We ran PBEsol ΔSCF on r2SCAN+rVV10 geometries on a C atom (in C2H6N; bonded to 3 H and N; one of 2 alike) of the adsorbed product of the step SiMe3(NMe2) → SiMe3* + NMe2* on bare α-Al2O3(0001) (coverage 0.73 per nm²) (remark: its lab check passed, but had no case like this; the product may have lower forms) and found that its core-level C 1s binding energy (from the vacuum level of the adsorbate-free surface, calibrated to one measured line) is 289.31 eV.